DFT results

With r²SCAN+rVV10, we obtain for Bi cluster with 5 atoms on Ir(111) (most stable isomer lying flat on the surface) a shortest Bi-Bi distance within the cluster of 3.26 Å, a shortest distance to a surface Ir atom of 2.65 Å, a net Bader charge on the cluster of 2.22 e, a net Hirshfeld spin moment on the cluster of 0.0 μB and an adhesion energy against the free cluster frozen in this shape (positive if bound) of 17.36 eV.